Calculations on SrNiSnSi [Pm] with SevenNet-0 (machine-learned potential) yield an energy relative to the composition-weighted average of SrNiSi₂ and SrNiSn₂ in their Cmcm forms of 57.25 meV per atom.